Relaxed structures from a DFT study of a Si dangling bond (backed by three Si, a centre of the Pb family) near the interface of HfO2/SiO2 on Si(110)

They can include metastable forms and reference structures, such as a clean host or a free molecule. Learned potentials proposed many of the starting structures, and made any amorphous part.

A reaction's end (H5Hf34O130Si122, net moment 1 μB), relaxed in r2SCAN:
291
Lattice="10.8885 0 0 0 11.549 0 -0.6497 0.8591 35.8661" pbc="T T T"
Si 2.365 5.829 0.168
Si 2.658 2.216 0.286
Si 6.868 3.992 0.341
Si 8.067 6.033 0.308
Si 1.166 7.903 0.331
Si 6.692 7.958 0.263
Si 2.56 9.84 0.28
Si 7.849 10.041 0.314
Si 6.465 0.408 0.513
Si 1.044 3.894 0.485
Si 8.118 2.033 0.554
Si 1.178 0.147 0.667
Si 3.902 5.913 2.068
Si 5.324 4.007 2.195
Si 5.291 7.855 2.187
Si 3.894 9.754 2.24
Si 3.868 2.107 2.303
Si 9.354 5.97 2.296
Si 10.708 7.917 2.293
Si 9.256 9.818 2.272
Si 5.164 0.171 2.393
Si 10.69 4.023 2.434
Si 10.688 0.114 2.522
Si 9.425 2.067 2.457
Si 2.574 5.957 4.107
Si 6.612 0.161 4.245
Si 2.522 2.123 4.231
Si 6.619 4.037 4.182
Si 7.985 5.956 4.207
Si 6.589 7.846 4.173
Si 1.178 7.872 4.211
Si 2.561 9.767 4.208
Si 7.945 9.768 4.22
Si 1.23 0.149 4.321
Si 7.954 2.095 4.271
Si 1.195 4.058 4.296
Si 3.909 2.111 6.132
Si 5.264 4.037 6.111
Si 3.887 5.95 6.095
Si 9.339 5.956 6.138
Si 5.256 7.856 6.107
Si 10.72 7.866 6.147
Si 3.922 9.786 6.138
Si 9.334 9.782 6.141
Si 5.258 0.177 6.154
Si 10.7 0.164 6.17
Si 9.347 2.104 6.184
Si 10.707 4.04 6.213
Si 6.617 4.03 8.047
Si 7.972 5.96 8.047
Si 6.593 7.865 8.035
Si 1.206 11.72 8.038
Si 2.556 2.109 8.062
Si 7.982 2.111 8.111
Si 1.19 4.027 8.138
Si 2.557 5.941 8.069
Si 1.207 7.88 8.064
Si 2.565 9.8 8.073
Si 7.956 9.787 8.067
Si 6.614 11.733 8.072
Si 9.396 5.978 9.914
Si 10.678 11.712 9.876
Si 3.876 2.121 10.017
Si 9.386 2.107 10.021
Si 5.294 4.011 9.999
Si 3.899 5.914 10.034
Si -0.157 7.901 9.974
Si 5.232 7.867 9.96
Si 3.895 9.809 10.04
Si 9.332 9.8 9.981
Si 5.254 11.737 9.991
Si -0.178 4.055 10.073
Si 2.352 2.158 11.849
Si 6.839 4.008 11.808
Si 8.077 5.982 11.813
Si 6.689 7.862 11.788
Si 1.106 11.721 11.757
Si 1.228 7.855 11.882
Si 6.656 11.759 11.872
Si 8.098 2.047 11.992
Si 2.532 5.929 11.992
Si 2.505 9.832 11.979
Si 8.019 9.81 11.95
Si 1.014 4.06 12.132
Si 5.353 4.087 13.531
Si 5.134 0.429 13.623
Si 3.811 2.331 13.602
Si 5.371 7.997 13.687
Si -0.137 11.708 13.712
Si 4.055 5.998 13.809
Si 9.272 5.992 13.821
Si -0.081 7.779 13.797
Si 9.484 9.684 13.848
Si 4.083 9.913 13.755
Si 9.218 1.895 14.123
Si 10.439 3.989 14.165
O 1.236 11.853 14.675
H 5.834 0.697 14.882
H 8.277 6.209 14.91
O 6.352 8.33 14.964
O 3.264 2.772 15.134
O 5.616 3.938 15.202
O 0.84 7.809 15.197
O 3.49 5.467 15.3
O 8.753 9.332 15.295
O 8.231 1.476 15.405
O 3.847 9.697 15.384
O 0.262 4.232 15.665
Si 4.09 4.02 15.848
Si 7.27 9.225 15.939
O 6.839 10.784 16.119
Si 1.251 11.542 16.25
O 0.423 10.159 16.404
Si 7.608 0.581 16.632
Si 0.919 8.627 16.581
Si 3.441 9.914 16.911
O 2.696 11.357 16.94
O 0.503 1.165 17.011
Si -0.117 4.513 17.202
O 2.411 8.686 17.214
O 4.042 3.914 17.439
O 9.419 5.403 17.357
O 7.189 8.485 17.357
O 6.527 1.416 17.532
O 8.788 11.653 17.642
O -0.06 8.021 17.686
O 10.423 3.183 18.049
O 1.078 5.266 18.003
O 4.534 9.931 18.107
Si 0.482 1.94 18.405
O 7.061 5.888 18.645
Si 8.652 5.765 18.713
O 1.943 2.323 19.013
Si 6.518 1.811 19.113
O 8.988 7.339 19.18
Hf 6.861 7.943 19.191
Si 10.486 8.014 19.245
O 7.315 3.175 19.341
Hf 3.657 3.728 19.357
Hf 9.128 11.146 19.5
O -0.102 1.022 19.644
Si 1.266 5.562 19.609
O 4.782 7.916 19.671
Si 4.234 9.493 19.662
O 5.011 2.067 19.757
O 2.853 5.597 19.847
O 7.721 9.635 19.883
O 7.266 0.624 19.978
O 0.601 7.001 19.998
O 10.389 9.458 19.972
O 9.011 4.993 20.093
O 2.737 9.812 20.128
O 0.596 4.383 20.484
O 5.034 4.787 20.507
Hf 7.011 4.56 20.729
O 5.235 10.137 20.755
O 6.714 6.726 21.017
Hf 1.622 1.48 21.074
O 3.004 2.974 21.146
Hf 4.5 6.649 21.419
O 9.044 11.307 21.539
Hf 6.921 10.775 21.612
O 3.19 12.045 21.785
Hf 10.113 4.675 21.929
Hf 4.603 2.12 21.981
O 3.101 7.979 22.021
O 0.735 11.215 21.994
O 6.406 3.071 22.062
O 9.56 7.455 22.089
Hf 2.501 10.012 22.14
Hf 10.005 9.445 22.232
O 8.092 5.036 22.538
O 7.807 9.218 22.595
O 5.673 12.027 22.631
O 9.463 2.885 22.681
O 1.031 2.178 22.831
O 3.413 5.589 22.801
Hf 7.75 7.137 22.815
O 0.958 8.797 22.948
O 0.535 5.564 23.001
O 5.619 7.418 23.101
Hf 10.153 0.893 23.233
Hf 1.797 6.997 23.458
O 3.775 2.903 23.729
Hf 7.598 2.931 23.75
O 3.802 10.042 23.754
O 8.251 0.993 23.901
O 9.802 10.502 23.895
O 6.001 4.706 24.443
Hf 4.034 4.845 24.533
Hf 4.896 8.515 24.615
O 6.308 10.15 24.624
Hf 4.988 11.7 24.581
Hf 1.921 2.31 24.745
O 6.07 1.898 24.801
O 8.357 6.764 24.757
O 3.346 7.148 24.838
O 0.201 1.161 25.015
O 3.146 0.787 25.262
O 2.094 4.295 25.268
O 0.697 6.834 25.365
Hf 8.296 10.568 25.413
O 7.984 3.544 25.645
Hf 7.173 5.472 26.013
O 5.884 7.108 25.995
O 9.747 9.262 26.023
Hf 9.814 7.378 26.128
O 8.88 12.062 26.496
O 3.911 5.436 26.64
O 4.527 9.267 26.592
O 5.289 11.831 26.641
Hf 6.477 2.361 26.745
Hf 1.766 5.697 26.798
O 1.614 2.07 26.887
O 7.388 9.844 27.071
Hf -0.095 12.093 27.057
O 4.425 2.585 27.184
O 8.598 6.169 27.332
Hf 3.271 0.819 27.416
O 6.257 4.295 27.4
Hf 4.472 7.366 27.449
O 1.755 10.863 27.379
O 0.161 4.691 27.564
O 2.459 7.57 27.606
Hf 5.746 10.231 27.919
O -0.111 7.444 27.994
Hf 1.135 9.07 28.267
Hf 4.419 4.207 28.406
O 6.834 1.662 28.531
O -0.416 1.783 28.492
O 2.478 4.579 28.468
O -0.485 10.488 28.484
Hf 1.057 3.067 28.703
O 5.352 8.533 28.934
Hf 9.797 5.697 28.973
O 4.928 6.087 29.012
O 4.313 11.462 29.023
O 2.644 1.849 29.27
O 8.296 4.611 29.695
O 8.041 11.299 29.668
Si 9.516 10.655 29.839
Si 7.322 1.172 29.979
O 0.228 4.364 30.134
O 1.751 9.008 30.078
O 4.704 3.312 30.288
O 9.233 9.174 30.315
Hf 4.116 1.161 30.601
O 8.365 2.193 30.646
Hf 5.365 7.25 30.625
O 9.752 6.746 30.657
O 6.042 0.934 30.929
O -0.479 11.492 30.89
O 7.234 7.556 31.022
Si 8.203 3.755 31.054
Si 8.795 7.913 31.199
O 4.004 8.432 31.377
Si 2.409 8.514 31.492
O 0.444 2.325 31.64
Si 0.076 3.914 31.702
Si 5.217 4.078 31.674
O 4.827 5.619 31.679
O 6.813 3.945 31.839
O 1.81 7.058 31.881
Si -0.213 0.913 32.138
O 9.412 4.101 32.102
O 3.297 11.792 32.136
O 1.124 4.674 32.668
O 8.99 8.366 32.743
O 2.001 9.522 32.678
O 4.469 3.134 32.785
O 9.308 1.141 32.965
O 0.865 11.801 33.128
Si 1.296 6.224 33.157
Si 2.286 11.039 33.153
O -0.181 6.647 33.628
Si 9.594 7.712 34.069
Si 4.506 3.231 34.413
Si 8.956 1.135 34.532
O 2.262 6.469 34.456
O 2.747 10.955 34.722
O 5.491 4.476 34.762
O 8.451 6.922 34.894
H 5.139 8.737 34.941
O 8.14 11.319 34.877
O 4.969 1.795 35.03
O 8.154 2.484 34.951
O 3.07 3.643 35.008
O -0.608 8.866 34.977
H -0.579 4.626 35.23
O -0.546 1.182 35.328
H 1.661 1.864 35.256

A reaction's end (H5Hf34O130Si122, net moment 1 μB), relaxed in r2SCAN:
291
Lattice="10.8885 0 0 0 11.549 0 -0.6497 0.8591 35.8661" pbc="T T T"
Si 2.443 5.907 0.168
Si 2.542 9.891 0.246
Si 6.759 3.953 0.316
Si 7.995 6.015 0.25
Si 1.187 7.938 0.318
Si 6.671 7.972 0.274
Si 7.885 10.011 0.337
Si 2.578 2.135 0.435
Si 1.202 0.241 0.534
Si 6.472 0.353 0.521
Si 8.071 2.019 0.495
Si 1.246 4.008 0.666
Si 3.942 5.982 2.082
Si 5.352 4.071 2.247
Si 9.323 5.99 2.245
Si 5.3 7.928 2.208
Si 3.872 9.812 2.23
Si 10.718 7.921 2.275
Si 9.318 9.854 2.265
Si 5.175 0.203 2.41
Si 10.758 0.172 2.439
Si 9.429 2.097 2.381
Si 3.927 2.179 2.35
Si 10.674 4.065 2.427
Si 2.581 5.988 4.101
Si 6.644 0.192 4.243
Si 7.988 2.128 4.239
Si 2.534 2.167 4.245
Si 6.654 4.076 4.208
Si 8.005 6.001 4.195
Si 1.18 7.894 4.205
Si 6.621 7.906 4.171
Si 2.553 9.8 4.2
Si 7.999 9.816 4.218
Si 1.238 0.194 4.296
Si 1.189 4.094 4.297
Si 5.275 0.208 6.146
Si 3.925 2.145 6.141
Si 5.282 4.069 6.123
Si 3.906 5.983 6.085
Si 9.354 5.992 6.133
Si 5.274 7.897 6.098
Si 3.93 9.82 6.125
Si 9.362 9.819 6.149
Si 10.72 0.203 6.158
Si 9.363 2.138 6.17
Si 10.721 4.074 6.223
Si 10.736 7.897 6.15
Si 1.225 0.203 8.029
Si 7.984 5.991 8.041
Si 6.604 7.896 8.032
Si 6.626 0.212 8.07
Si 2.573 2.139 8.07
Si 7.996 2.138 8.1
Si 1.207 4.058 8.144
Si 6.632 4.059 8.056
Si 2.578 5.97 8.066
Si 1.226 7.908 8.063
Si 2.582 9.83 8.068
Si 7.97 9.816 8.066
Si 9.409 6.003 9.91
Si 10.693 11.736 9.869
Si 3.891 2.146 10.023
Si 9.4 2.131 10.013
Si 5.309 4.035 10.007
Si 3.915 5.938 10.034
Si -0.141 7.926 9.972
Si 5.246 7.893 9.958
Si 3.909 9.834 10.038
Si 9.346 9.824 9.98
Si 5.268 11.761 9.991
Si -0.165 4.08 10.075
Si 6.853 4.027 11.814
Si 8.09 6.003 11.809
Si 6.701 7.883 11.787
Si 1.118 11.74 11.754
Si 2.363 2.177 11.851
Si 1.242 7.876 11.881
Si 6.669 11.778 11.872
Si 8.113 2.065 11.988
Si 2.543 5.948 11.992
Si 8.032 9.829 11.95
Si 2.519 9.853 11.978
Si 1.025 4.079 12.133
Si 5.366 4.103 13.536
Si 5.148 0.447 13.624
Si 3.823 2.347 13.603
Si 5.38 8.011 13.685
Si -0.126 11.717 13.711
Si 4.064 6.012 13.809
Si 9.284 6.005 13.818
Si -0.069 7.79 13.795
Si 4.097 9.93 13.757
Si 9.494 9.694 13.85
Si 9.229 1.904 14.123
Si 10.448 3.999 14.165
O 1.246 11.853 14.677
H 5.847 0.722 14.883
H 8.289 6.224 14.907
O 6.362 8.333 14.964
O 3.273 2.787 15.133
O 5.624 3.954 15.208
O 0.851 7.813 15.195
O 3.498 5.482 15.301
O 8.762 9.339 15.296
O 8.241 1.48 15.406
O 3.858 9.711 15.386
O 0.268 4.236 15.667
Si 4.097 4.035 15.851
Si 7.278 9.23 15.939
O 6.843 10.789 16.112
Si 1.255 11.541 16.252
O 0.429 10.157 16.406
Si 7.614 0.584 16.63
Si 0.927 8.627 16.582
Si 3.448 9.919 16.913
O 2.698 11.359 16.948
O 0.501 1.163 17.009
Si -0.116 4.51 17.204
O 2.42 8.686 17.211
O 4.043 3.924 17.441
O 9.418 5.398 17.357
O 7.194 8.491 17.358
O 6.53 1.415 17.53
O 8.789 11.65 17.642
O -0.05 8.016 17.687
O 10.421 3.178 18.047
O 1.078 5.259 18.008
O 4.538 9.931 18.112
Si 0.479 1.934 18.405
O 7.059 5.884 18.643
Si 8.65 5.76 18.712
O 1.94 2.316 19.012
Si 6.517 1.803 19.113
O 8.988 7.334 19.175
Hf 6.858 7.937 19.188
Si 10.487 8.006 19.244
O 7.316 3.165 19.345
Hf 3.655 3.718 19.357
Hf 9.125 11.137 19.5
O -0.106 1.015 19.644
Si 1.263 5.553 19.614
O 4.778 7.906 19.667
Si 4.233 9.484 19.664
O 5.008 2.059 19.755
O 2.849 5.588 19.855
O 7.72 9.624 19.889
O 7.262 0.613 19.977
O 0.597 6.992 20.002
O 10.387 9.449 19.971
O 9.007 4.988 20.092
O 2.735 9.804 20.129
O 0.59 4.372 20.486
O 5.031 4.778 20.506
Hf 7.007 4.551 20.73
O 5.234 10.121 20.761
O 6.709 6.721 21.017
Hf 1.619 1.467 21.074
O 3.001 2.961 21.146
Hf 4.494 6.638 21.418
O 9.043 11.296 21.539
Hf 6.919 10.765 21.615
O 3.185 12.033 21.791
Hf 10.105 4.662 21.929
Hf 4.597 2.108 21.986
O 3.094 7.965 22.019
O 0.731 11.203 21.992
O 6.399 3.059 22.061
O 9.554 7.445 22.091
Hf 2.496 9.999 22.142
Hf 10.002 9.433 22.233
O 8.083 5.025 22.535
O 7.806 9.211 22.605
O 5.664 12.011 22.63
O 9.454 2.873 22.684
O 1.023 2.167 22.828
O 3.407 5.575 22.8
Hf 7.742 7.126 22.815
O 0.954 8.783 22.948
O 0.527 5.549 23.002
O 5.612 7.403 23.107
Hf 10.147 0.88 23.229
Hf 1.79 6.981 23.456
O 3.764 2.892 23.729
Hf 7.589 2.911 23.749
O 3.791 10.019 23.762
O 8.239 0.974 23.89
O 9.804 10.492 23.895
O 5.987 4.686 24.446
Hf 4.021 4.835 24.538
Hf 4.886 8.492 24.626
O 6.294 10.127 24.625
Hf 4.977 11.678 24.579
Hf 1.914 2.297 24.744
O 6.056 1.878 24.794
O 8.345 6.733 24.755
O 3.338 7.124 24.837
O 0.193 1.15 25.01
O 3.135 0.768 25.257
O 2.087 4.279 25.276
O 0.695 6.815 25.364
Hf 8.285 10.543 25.402
O 7.969 3.52 25.647
Hf 7.16 5.448 26.013
O 5.874 7.085 26.003
O 9.725 9.222 26.005
Hf 9.806 7.343 26.121
O 8.876 12.033 26.485
O 4.524 9.238 26.61
O 5.277 11.807 26.639
Hf 6.454 2.343 26.739
O 3.9 5.42 26.653
Hf 1.757 5.684 26.808
O 1.605 2.047 26.884
Hf -0.102 12.068 27.047
O 7.379 9.826 27.064
O 4.405 2.567 27.177
O 8.586 6.143 27.332
Hf 3.261 0.792 27.41
O 6.238 4.276 27.401
O 1.746 10.837 27.377
Hf 4.475 7.341 27.471
O 0.149 4.663 27.563
O 2.462 7.552 27.615
Hf 5.746 10.206 27.93
O -0.109 7.405 27.984
Hf 1.125 9.04 28.265
Hf 4.402 4.179 28.414
O 6.799 1.649 28.527
O -0.425 1.751 28.488
O 2.463 4.56 28.478
O -0.504 10.449 28.458
Hf 1.044 3.042 28.695
Hf 9.778 5.663 28.972
O 4.918 6.054 29.035
O 5.378 8.5 28.953
O 4.299 11.434 29.018
O 2.636 1.83 29.262
O 8.017 11.284 29.632
O 8.255 4.608 29.708
Si 9.481 10.616 29.803
Si 7.299 1.152 29.967
O 0.202 4.325 30.136
O 1.715 8.967 30.084
O 4.686 3.286 30.301
O 9.15 9.134 30.25
Hf 4.102 1.137 30.593
O 8.343 2.177 30.623
O 9.746 6.725 30.643
Hf 5.36 7.204 30.649
O 6.028 0.902 30.926
O -0.503 11.436 30.86
Si 8.168 3.731 31.053
O 7.225 7.506 31.099
Si 8.788 7.89 31.191
O 3.968 8.365 31.369
Si 2.374 8.465 31.496
O 0.402 2.282 31.639
Si 0.048 3.874 31.704
Si 5.187 4.03 31.704
O 4.814 5.576 31.713
O 6.786 3.893 31.868
O 1.753 7.023 31.901
Si -0.251 0.859 32.112
O 9.382 4.071 32.094
O 3.265 11.763 32.108
O 1.083 4.639 32.681
O 9.08 8.383 32.705
O 1.994 9.484 32.681
O 4.423 3.067 32.793
O 9.247 1.059 32.91
Si 2.262 11.011 33.132
O 0.829 11.749 33.103
Si 1.269 6.184 33.187
O -0.194 6.608 33.707
Si 9.593 7.721 34.066
Si 4.342 3.041 34.425
Si 8.922 1.096 34.483
H 9.119 4.414 34.456
O 2.283 6.427 34.455
O 2.745 10.955 34.692
O 8.368 7.001 34.834
O 8.033 2.394 34.881
O 2.792 3.072 34.888
O 5.109 4.393 34.917
O 8.181 11.256 34.895
O 5 1.671 35.002
H 9.604 4.608 34.991
H 5.105 8.815 34.958
O -0.604 8.864 34.981
O -0.556 1.276 35.218

A reaction's end (H5Hf34O130Si122, net moment 1 μB), relaxed in r2SCAN:
291
Lattice="10.8885 0 0 0 11.549 0 -0.6497 0.8591 35.8661" pbc="T T T"
Si 6.849 3.955 0.105
Si 2.408 5.846 0.157
Si 8.038 6.092 0.303
Si 1.221 7.923 0.311
Si 6.664 7.995 0.276
Si 2.579 9.866 0.268
Si 7.884 10.025 0.331
Si 2.545 2.1 0.433
Si 6.473 0.361 0.504
Si 8.097 2.002 0.492
Si 1.102 3.937 0.508
Si 1.214 0.186 0.575
Si 3.942 5.95 2.059
Si 5.397 4.074 2.209
Si 5.291 7.91 2.203
Si 3.898 9.811 2.242
Si 3.944 2.197 2.318
Si 9.356 5.986 2.281
Si 10.738 7.923 2.264
Si 9.317 9.844 2.26
Si 5.185 0.215 2.399
Si 9.426 2.099 2.4
Si 10.699 4.05 2.423
Si 10.745 0.163 2.453
Si 2.602 5.978 4.097
Si 6.646 0.192 4.237
Si 2.558 2.162 4.232
Si 6.661 4.074 4.192
Si 8.015 5.995 4.206
Si 1.2 7.891 4.194
Si 6.621 7.889 4.165
Si 2.566 9.801 4.202
Si 7.992 9.806 4.206
Si 1.248 0.194 4.295
Si 7.99 2.124 4.251
Si 1.211 4.085 4.288
Si 5.286 0.203 6.145
Si 3.938 2.14 6.136
Si 5.292 4.065 6.113
Si 3.917 5.978 6.085
Si 9.367 5.988 6.135
Si 5.282 7.892 6.098
Si 10.75 7.893 6.14
Si 3.939 9.817 6.128
Si 9.367 9.812 6.135
Si 10.729 0.199 6.156
Si 9.373 2.133 6.172
Si 10.732 4.068 6.21
Si 1.232 0.197 8.029
Si 6.642 4.054 8.049
Si 7.996 5.986 8.041
Si 6.615 7.892 8.029
Si 6.638 0.207 8.066
Si 2.582 2.134 8.063
Si 8.007 2.134 8.102
Si 1.216 4.052 8.135
Si 2.586 5.966 8.063
Si 1.234 7.905 8.058
Si 2.591 9.825 8.069
Si 7.983 9.811 8.06
Si 9.418 6 9.91
Si 10.702 11.733 9.869
Si 3.9 2.141 10.017
Si 9.409 2.127 10.014
Si 5.318 4.031 10.001
Si 3.923 5.935 10.031
Si -0.132 7.922 9.969
Si 5.256 7.889 9.955
Si 3.918 9.83 10.038
Si 9.356 9.82 9.977
Si 5.278 11.757 9.986
Si -0.155 4.076 10.069
Si 2.372 2.174 11.848
Si 6.86 4.024 11.811
Si 8.097 5.999 11.809
Si 6.709 7.879 11.786
Si 1.127 11.737 11.755
Si 1.25 7.873 11.88
Si 8.04 9.825 11.947
Si 6.677 11.775 11.869
Si 8.12 2.062 11.989
Si 2.552 5.945 11.989
Si 2.528 9.85 11.979
Si 1.034 4.075 12.13
Si 5.374 4.1 13.535
Si 5.157 0.444 13.621
Si 3.831 2.344 13.601
Si 5.388 8.007 13.685
Si -0.119 11.715 13.711
Si 4.072 6.009 13.808
Si 9.291 6.002 13.817
Si -0.062 7.788 13.795
Si 9.5 9.691 13.85
Si 4.106 9.927 13.758
Si 9.235 1.901 14.125
Si 10.454 3.996 14.164
O 1.252 11.852 14.678
H 5.861 0.72 14.876
H 8.297 6.222 14.906
O 6.369 8.33 14.964
O 3.28 2.783 15.13
O 5.631 3.951 15.207
O 0.855 7.811 15.196
O 3.504 5.478 15.299
O 8.767 9.338 15.295
O 8.248 1.478 15.408
O 3.868 9.711 15.388
O 0.27 4.235 15.668
Si 4.103 4.031 15.85
Si 7.283 9.228 15.941
O 6.849 10.788 16.113
Si 1.26 11.539 16.253
O 0.434 10.156 16.406
Si 7.619 0.583 16.632
Si 0.932 8.625 16.583
Si 3.454 9.917 16.915
O 2.703 11.357 16.948
O 0.507 1.161 17.01
Si -0.115 4.508 17.205
O 2.427 8.684 17.209
O 4.047 3.92 17.44
O 9.419 5.396 17.358
O 7.199 8.491 17.36
O 6.536 1.414 17.532
O 8.794 11.647 17.644
O -0.043 8.015 17.69
O 10.422 3.175 18.047
O 1.078 5.257 18.009
O 4.543 9.93 18.114
Si 0.482 1.933 18.406
O 7.061 5.885 18.645
Si 8.652 5.76 18.713
O 1.942 2.316 19.013
Si 6.52 1.802 19.116
O 8.991 7.334 19.175
Hf 6.86 7.937 19.191
Si 10.491 8.005 19.246
O 7.318 3.166 19.347
Hf 3.659 3.717 19.358
Hf 9.128 11.135 19.503
O -0.102 1.014 19.645
Si 1.264 5.55 19.616
O 4.781 7.906 19.67
Si 4.236 9.484 19.667
O 5.011 2.058 19.756
O 2.85 5.585 19.855
O 7.723 9.623 19.893
O 7.266 0.612 19.979
O 0.598 6.989 20.004
O 10.391 9.448 19.974
O 9.009 4.988 20.094
O 2.739 9.804 20.131
O 0.591 4.37 20.488
O 5.033 4.78 20.507
Hf 7.009 4.552 20.732
O 5.238 10.121 20.763
O 6.712 6.722 21.02
Hf 1.621 1.469 21.077
O 3.005 2.962 21.147
Hf 4.496 6.638 21.423
O 9.046 11.296 21.541
Hf 6.922 10.766 21.619
O 3.186 12.033 21.793
Hf 10.107 4.664 21.931
Hf 4.598 2.109 21.991
O 3.095 7.966 22.022
O 0.733 11.203 21.994
O 6.401 3.06 22.063
O 9.555 7.445 22.095
Hf 2.498 10 22.145
Hf 10.004 9.434 22.238
O 8.084 5.026 22.537
O 7.808 9.213 22.611
O 5.665 12.011 22.633
O 9.456 2.876 22.687
O 1.025 2.168 22.831
O 3.409 5.575 22.804
Hf 7.744 7.126 22.82
O 0.529 5.55 23.004
O 0.955 8.784 22.951
O 5.614 7.405 23.109
Hf 10.149 0.882 23.232
Hf 1.791 6.982 23.461
O 3.764 2.893 23.733
Hf 7.589 2.913 23.752
O 3.791 10.021 23.764
O 8.239 0.976 23.888
O 9.808 10.495 23.898
O 5.986 4.686 24.45
Hf 4.02 4.836 24.543
Hf 4.887 8.494 24.629
O 6.294 10.127 24.629
Hf 4.978 11.68 24.584
Hf 1.915 2.298 24.749
O 6.057 1.879 24.795
O 8.346 6.728 24.759
O 3.34 7.124 24.84
O 0.194 1.153 25.013
O 3.136 0.77 25.262
O 2.085 4.28 25.28
O 0.695 6.812 25.369
Hf 8.285 10.54 25.405
O 7.968 3.521 25.65
Hf 7.159 5.448 26.018
O 5.873 7.085 26.005
O 9.72 9.215 26.001
Hf 9.806 7.338 26.129
O 8.879 12.032 26.484
O 4.521 9.238 26.612
O 5.281 11.81 26.644
Hf 6.452 2.346 26.742
O 3.896 5.418 26.659
Hf 1.753 5.681 26.816
O 1.604 2.049 26.891
Hf -0.1 12.07 27.049
O 7.38 9.829 27.069
O 4.404 2.568 27.182
O 8.583 6.141 27.341
Hf 3.262 0.794 27.417
O 6.235 4.279 27.405
O 1.747 10.838 27.379
Hf 4.473 7.339 27.473
O 0.145 4.667 27.574
O 2.459 7.551 27.619
Hf 5.745 10.203 27.931
O -0.112 7.409 27.992
Hf 1.128 9.043 28.267
Hf 4.401 4.176 28.423
O 6.809 1.669 28.532
O -0.428 1.752 28.49
O 2.461 4.556 28.485
O -0.505 10.448 28.453
Hf 1.04 3.042 28.707
Hf 9.772 5.67 28.988
O 4.911 6.052 29.039
O 5.383 8.495 28.95
O 4.304 11.435 29.021
O 2.637 1.829 29.268
O 8.024 11.299 29.631
O 8.247 4.63 29.746
Si 9.484 10.624 29.8
Si 7.308 1.165 29.97
O 0.185 4.33 30.138
O 1.73 8.985 30.084
O 4.684 3.289 30.314
O 9.15 9.145 30.257
Hf 4.109 1.136 30.598
O 8.349 2.19 30.635
Hf 5.366 7.202 30.649
O 9.756 6.742 30.656
O -0.491 11.443 30.849
O 6.035 0.911 30.926
Si 8.165 3.738 31.085
O 7.229 7.507 31.094
Si 8.788 7.902 31.199
O 3.989 8.382 31.364
Si 2.395 8.476 31.49
O 0.41 2.29 31.625
Si 0.043 3.877 31.707
Si 5.182 4.03 31.722
O 4.823 5.58 31.725
O 6.779 3.879 31.896
O 1.784 7.026 31.878
Si -0.23 0.861 32.101
O 9.384 4.072 32.126
O 3.3 11.755 32.121
O 1.089 4.648 32.666
O 9.05 8.405 32.717
O 2.016 9.48 32.688
O 4.405 3.076 32.808
O 9.275 1.059 32.911
Si 2.284 11.009 33.138
O 0.859 11.752 33.078
Si 1.273 6.195 33.157
O -0.191 6.641 33.654
Si 9.628 7.768 34.063
Si 4.26 3.004 34.435
O 2.27 6.411 34.442
Si 8.966 1.076 34.487
O 2.755 10.953 34.702
O 2.696 2.923 34.842
H 7.19 4.967 34.784
O 8.167 2.419 34.921
O 8.457 7.072 34.925
H 5.122 8.8 34.945
O -0.519 8.916 34.932
O 8.155 11.266 34.872
O 4.998 1.661 34.987
O 4.874 4.37 35.053
O -0.504 1.142 35.217
H -0.511 4.64 35.248
